TiPdNiSn [#216], (110) slab, 6.6-Å-thick slab
functional: r2SCAN
surface energy: 1.42 J/m2